Computed values

Q: What does HSE06 ΔSCF on r2SCAN+rVV10 geometries give for an O atom (bonded to C, and to Zr of the surface; O-C 1.27 Å, O-surface Zr 2.20 Å) of intact adsorbed W(CO)6 on pristine (-111) facet of m-ZrO2 (coverage 0.75 per nm²) (remark: its lab check passed, but had no case like this)?
A: The O 1s core-level binding energy (CLBE, from the surface's pre-adsorption vacuum level, aligned to one measured peak) is 536.21 eV and the ΔBE(O 1s) vs. the substrate peak is 1.03 eV.

Task: estimate the PBEsol ΔSCF on r2SCAN+rVV10 geometries result for a surface O atom (bonded to Si, and to Al of the adsorbate; 0.3 Å below the adsorbate-free surface's top heavy atom) beside the adsorbed product of the step O-AlMe2* + N2H4 → O-AlMe(NHNH2)* + CH4 (earlier: AlMe3 monomer binds at O-H and loses Me as CH4) on α-cristobalite SiO2(101) slab with single (Q3) silanols at a coverage of 4.9 nm⁻² (coverage 0.61 per nm²) (remark: its lab check passed, but had no case like this; the product may have lower forms).
Answer: O 1s core-level binding energy (CLBE, from the surface's pre-adsorption vacuum level, aligned to one measured peak) 536.85 eV and ΔBE(O 1s) vs. the substrate peak -1.09 eV

Task: estimate the HSE06 ΔSCF on r2SCAN+rVV10 geometries result for a surface O atom (bonded to 3 Al, and to Si of the adsorbate; 0.1 Å above the adsorbate-free surface's top heavy atom) beside intact adsorbed SiF2 on clean (0001)-oriented α-Al2O3 surface (coverage 0.73 per nm²) (remark: its lab check passed, but had no case like this; partly dissociated, with a bond stretched by over 18%; at best metastable, as a reacted form is lower).
Answer: O 1s core-level binding energy (CLBE, from the surface's pre-adsorption vacuum level, aligned to one measured peak) 536.83 eV and ΔBE(O 1s) vs. the substrate peak 1.59 eV

Q: What does r2SCAN ΔSCF on r2SCAN+rVV10 geometries give for a surface O atom (bonded to 2 H and Zn; donating 2 H bonds to F; 0.6 Å above the adsorbate-free surface's top heavy atom) beside reacted NF3 (split into NO (with O from the slab, on O) and 3 × F (on Zn)) on hydroxyl-terminated wurtzite ZnO(0001) with bridging OH at a surface density of 5.6 nm⁻² (coverage 0.92 per nm²) (remark: its lab check passed, but had no case like this; the slab has an unscreened polarization field; the slab's own field lowers the top's lines by roughly 0.2 eV against the substrate's; other products may be lower)?
A: The O 1s core-level binding energy (CLBE, from the surface's pre-adsorption vacuum level, aligned to one measured peak) is 536.39 eV, the ΔBE(O 1s) vs. the substrate peak is 3.12 eV and the O 1s BE shift from the substrate line (initial-state part only) is 1.11 eV.

Q: What does PBEsol ΔSCF on r2SCAN+rVV10 geometries give for an O atom (in C5O5W; bonded to C; O-C 1.14 Å) of reacted W(CO)6 (split into C5O5W (on Pd) and CO (on Pd)) on bare (111)-oriented palladium surface (coverage 0.95 per nm²) (remark: its lab check passed, but had no case like this; other products may be lower; a charge-transfer final state, so the main line may lie higher)?
A: The binding energy of the O 1s photoemission line (zero at the Fermi level, calibrated using one measured line) is 532.44 eV.

Task: estimate the HSE06 ΔSCF on r2SCAN+rVV10 geometries result for an O atom (in CH3O; bonded to C, and to C of the surface) of reacted MeOH (split into CH3O (on C) and H (on C)) on clean diamond C(100)(2×1), symmetric-dimer reconstruction (coverage 0.99 per nm²) (remark: other products may be lower).
Answer: O 1s core-level binding energy (CLBE, from the surface's pre-adsorption vacuum level, aligned to one measured peak) 538.07 eV

Task: estimate the PBEsol ΔSCF on r2SCAN+rVV10 geometries result for an O atom (bonded to 3 Pt of the surface) of the adsorbed product of the step OH* → O* + H* (earlier: OH is adsorbed alone) on bare Pt(111) (coverage 0.94 per nm²) (remark: the program warned about the relaxation's electronic state; the product may have lower forms).
Answer: binding energy of the O 1s photoemission line (zero at the Fermi level, calibrated using one measured line) 530.28 eV

Task: estimate the PBEsol ΔSCF on r2SCAN+rVV10 geometries result for a surface O atom (bonded to H and Ga, and to Ga of the adsorbate; donating an H bond to O; 1.7 Å below the adsorbate-free surface's top heavy atom) beside the adsorbed product of the step O-Ga(NMe2)2* + H2O → O-Ga(NMe2)(OH)* + HNMe2 (earlier: Ga(NMe2)3 monomer binds at O-H and loses NMe2 as HNMe2) on amorphous InGaZnO4 with 6.9 OH per nm² (coverage 0.86 per nm²) (remark: its lab check passed, but had no case like this; one small patch, and a learned potential made the glass; the surface is metastable, as it has a lower form; the product may have lower forms).
Answer: O 1s core-level binding energy (CLBE, from the surface's pre-adsorption vacuum level, aligned to one measured peak) 536.15 eV and ΔBE(O 1s) vs. the substrate peak 1.50 eV

Task: estimate the HSE06 ΔSCF on r2SCAN+rVV10 geometries result for a surface O atom (bonded to H and Ta, and to Al of the adsorbate; 1.0 Å below the adsorbate-free surface's top heavy atom) beside the adsorbed product of the step O-AlMe(OiPr)* + H2O → O-Al(OH)(OiPr)* + CH4 (earlier: AlMe2(OiPr) monomer binds at O-H and loses Me as CH4) on amorphous Ta2O5 with 4.7 OH per nm² (coverage 0.79 per nm²) (remark: its lab check passed, but had no case like this; one small patch, and a learned potential made the glass; the surface is metastable, as it has a lower form; the product may have lower forms).
Answer: O 1s core-level binding energy (CLBE, from the surface's pre-adsorption vacuum level, aligned to one measured peak) 537.06 eV and ΔBE(O 1s) vs. the substrate peak 1.74 eV

Task: estimate the r2SCAN ΔSCF on r2SCAN+rVV10 geometries result for an O atom (in C4H13N2OSn; bonded to H and Sn) of the adsorbed product of the step O-Sn(NMe2)3* + H2O → O-Sn(NMe2)2(OH)* + HNMe2 (earlier: Sn(NMe2)4 binds at O-H and loses NMe2 as HNMe2) on surface-hydroxylated bixbyite-structured In2O3(111) bearing 3.4 bridge-bonded OH per nm² (coverage 0.56 per nm²) (remark: its lab check passed, but had no case like this; the product may have lower forms).
Answer: O 1s core-level binding energy (CLBE, from the surface's pre-adsorption vacuum level, aligned to one measured peak) 535.12 eV, ΔBE(O 1s) vs. the substrate peak 1.25 eV, O 1s BE shift from the substrate line (initial-state part only) -0.37 eV and ΔBE_final(O 1s) vs. substrate peak 1.62 eV

Task: estimate the HSE06 ΔSCF on r2SCAN+rVV10 geometries result for a surface O atom (bonded to 3 Hf, and to S of the adsorbate; 0.7 Å below the adsorbate-free surface's top heavy atom) beside intact adsorbed SOCl2 on hydroxylated monoclinic HfO2(-111) surface (2.3 terminal OH/nm², 2.3 bridging OH/nm²) (coverage 0.76 per nm²) (remark: its lab check passed, but had no case like this; partly dissociated, with a bond stretched by over 18%; at best metastable, as a reacted form is lower).
Answer: O 1s core-level binding energy (CLBE, from the surface's pre-adsorption vacuum level, aligned to one measured peak) 537.12 eV and ΔBE(O 1s) vs. the substrate peak 1.93 eV

Q: What does HSE06 ΔSCF on r2SCAN+rVV10 geometries give for a surface O atom (bonded to H and 2 Ti; 1.2 Å below the adsorbate-free surface's top heavy atom) beside intact adsorbed SiF4 on hydroxylated anatase TiO2(001) slab with 4.7 terminally bound OH per nm² of surface (coverage 0.78 per nm²) (remark: its lab check passed, but had no case like this; the real surface's full reconstruction is left out)?
A: The O 1s core-level binding energy (CLBE, from the surface's pre-adsorption vacuum level, aligned to one measured peak) is 537.15 eV and the ΔBE(O 1s) vs. the substrate peak is 1.39 eV.

Q: What does RPBE ΔSCF on r2SCAN+rVV10 geometries give for an O atom (in C6MoO6; bonded to C, and to 2 Ta of the surface; one of 2 alike) of reacted Mo(CO)6 (split into C5MoO5 (on Ta) and CO (on Ta)) on bare θ-TaN(0001), ending in Ta (coverage 1.12 per nm²) (remark: its lab check passed, but had no case like this; the surface is metastable, as it has a lower form; other products may be lower)?
A: The binding energy of the O 1s photoemission line (zero at the Fermi level, calibrated using one measured line) is 531.76 eV.

Task: estimate the PBEsol ΔSCF on r2SCAN+rVV10 geometries result for a surface O atom (bonded to Si, and to Zr of the adsorbate; accepting 2 H bonds from N; 0.2 Å above the adsorbate-free surface's top heavy atom) beside reacted ZrCp(NMe2)3 (turned into C11H24N3Zr (with H from the slab, on O)) on β-Si3N4(0001) with 6.0 OH and 6.0 NH per nm² (coverage 0.67 per nm²) (remark: its lab check passed, but had no case like this; the surface is metastable, as it has a lower form; other products may be lower).
Answer: O 1s core-level binding energy (CLBE, from the surface's pre-adsorption vacuum level, aligned to one measured peak) 535.77 eV

Task: estimate the PBEsol ΔSCF on r2SCAN+rVV10 geometries result for an O atom (in H2O; bonded to 2 H, and to In of the surface; donating an H bond to O) of reacted H2O2 (split into O (on P) and H2O (on In)) on pristine InP (110) facet (coverage 0.68 per nm²) (remark: its lab check passed, but had no case like this; other products may be lower).
Answer: O 1s core-level binding energy (CLBE, from the surface's pre-adsorption vacuum level, aligned to one measured peak) 537.51 eV

Task: estimate the HSE06 ΔSCF on r2SCAN+rVV10 geometries result for a surface O atom (bonded to H and Ga, and to In of the adsorbate; level with the adsorbate-free surface's top heavy atom) beside the adsorbed product of the step O-H* + InMe3 → O-InMe2* + CH4 on GaAs (110) face with all top gallium sites singly occupied by OH and all top arsenic sites singly occupied by hydrogen (coverage 0.74 per nm²) (remark: its lab check passed, but had no case like this; the surface is metastable, as it has a lower form; the product may have lower forms).
Answer: O 1s core-level binding energy (CLBE, from the surface's pre-adsorption vacuum level, aligned to one measured peak) 536.56 eV

Q: What does r2SCAN ΔSCF on r2SCAN+rVV10 geometries give for an O atom (bonded to C, and to Ga of the surface) of intact adsorbed Mo(CO)6 on pristine GaN (10-10) facet (coverage 1.01 per nm²) (remark: its lab check passed, but had no case like this)?
A: The O 1s core-level binding energy (CLBE, from the surface's pre-adsorption vacuum level, aligned to one measured peak) is 536.89 eV.

Task: estimate the r2SCAN ΔSCF on r2SCAN+rVV10 geometries result for a surface O atom (bonded to 2 La, and to Zr of the adsorbate; 0.2 Å below the adsorbate-free surface's top heavy atom) beside the adsorbed product of the step O-Zr(NMe2)3* + H2O → O-Zr(NMe2)2(OH)* + HNMe2 (earlier: Zr(NMe2)4 binds at O-H and loses NMe2 as HNMe2) on hydroxylated hexagonal La2O3(0001), with 10.0 OH per nm² (coverage 0.83 per nm²) (remark: its lab check passed, but had no case like this; one of several forms of this termination; the surface is metastable, as it has a lower form; the product may have lower forms; a little less sure, as it converged slowly).
Answer: O 1s core-level binding energy (CLBE, from the surface's pre-adsorption vacuum level, aligned to one measured peak) 532.42 eV

Task: estimate the HSE06 ΔSCF on r2SCAN+rVV10 geometries result for an O atom (in C3H7O; bonded to C, and to Si of the surface) of reacted acetone (turned into C3H7O (with H from the slab, on Si)) on fully H-covered Si(111) (one terminal H per top Si) (coverage 0.87 per nm²) (remark: other products may be lower).
Answer: O 1s core-level binding energy (CLBE, from the surface's pre-adsorption vacuum level, aligned to one measured peak) 536.04 eV

Q: What does r2SCAN ΔSCF on r2SCAN+rVV10 geometries give for an O atom (in ClMoO2; bonded to Mo, and to W of the surface) of reacted MoO2Cl2 (split into ClMoO2 (on W) and Cl (on W)) on W(110), with half a layer of O in threefold hollows (2×1) (coverage 0.88 per nm²) (remark: its lab check passed, but had no case like this; other products may be lower)?
A: The binding energy of the O 1s photoemission line (zero at the Fermi level, calibrated using one measured line) is 530.38 eV.

Task: estimate the PBEsol ΔSCF on r2SCAN+rVV10 geometries result for a surface O atom (bonded to H and 2 Sn; level with the adsorbate-free surface's top heavy atom) beside reacted HCOOH (split into CHO2 (on Sn) and H (on O)) on bare SnO2 rutile (110) surface (coverage 0.78 per nm²) (remark: its lab check passed, but had no case like this; other products may be lower).
Answer: O 1s core-level binding energy (CLBE, from the surface's pre-adsorption vacuum level, aligned to one measured peak) 538.56 eV and ΔBE(O 1s) vs. the substrate peak 1.73 eV

Q: What does r2SCAN ΔSCF on r2SCAN+rVV10 geometries give for a surface O atom (bonded to H and Ga, and to Ti of the adsorbate; 0.3 Å below the adsorbate-free surface's top heavy atom) beside the adsorbed product of the step O-H* + Ti(NMe2)4 → O-Ti(NMe2)3* + HNMe2 on OH-covered β-Ga2O3(010) (terminal hydroxyl density 5.8 nm⁻², bridging hydroxyl density 5.8 nm⁻²) (coverage 0.73 per nm²) (remark: its lab check passed, but had no case like this; the product may have lower forms)?
A: The O 1s core-level binding energy (CLBE, from the surface's pre-adsorption vacuum level, aligned to one measured peak) is 537.17 eV, the ΔBE(O 1s) vs. the substrate peak is 1.43 eV, the O 1s BE shift from the substrate line (initial-state part only) is 0.64 eV and the ΔBE_final(O 1s) vs. substrate peak is 0.79 eV.

Q: What does r2SCAN ΔSCF on r2SCAN+rVV10 geometries give for an O atom (in CO; bonded to C, and to 2 Ta of the surface) of reacted W(CO)6 (split into C5O5W (on Ta) and CO (on Ta)) on bare (110)-oriented tantalum surface (coverage 0.81 per nm²) (remark: its lab check passed, but had no case like this; other products may be lower)?
A: The binding energy of the O 1s photoemission line (zero at the Fermi level, calibrated using one measured line) is 531.67 eV.

Task: estimate the r2SCAN ΔSCF on r2SCAN+rVV10 geometries result for a surface O atom (bonded to 3 Ti; accepting an H bond from N; 0.1 Å below the adsorbate-free surface's top heavy atom; one of 3 alike) beside reacted Hf(NEtMe)4 (turned into C12H35HfN4 (with H3 from the slab, on O)) on TiN(111) with a complete O monolayer at the would-be N positions and 1/3 ML of H bound to O (coverage 0.62 per nm²) (remark: its lab check passed, but had no case like this; an idealized termination; other products may be lower; the hole is probably overscreened in this small cell).
Answer: binding energy of the O 1s photoemission line (zero at the Fermi level, calibrated using one measured line) 530.45 eV